## Ag3PoF7 [Cm, #8]
DFT (r2SCAN) results
electron effective mass m_n* (density of states): 2.8 m₀
N_c at 300 K: 1.2e+20 per cm³
splitting between the lowest and second-lowest conduction bands: 1.76 eV
hole effective mass: 9.3 m₀
m_h* (DOS): 20 m₀
effective density of states at the valence band edge at 300 K: 2.3e+21 per cm³

## Er2CoSi2 [C2/m, #12]
DFT (r2SCAN) results
ε_1 at 633 nm: 3.6
imaginary part of the dielectric function at 633 nm: 16

## Zr3NbCo8 [R3m, #160]
DFT (r2SCAN) results
EFG tensor eigenvalue V_zz for Nb: -0.02 ×10²¹ V/m²

## BiScIrO6 [P-31c, #163]
DFT (r2SCAN) results
net magnetization: 0.00 Bohr magnetons per atom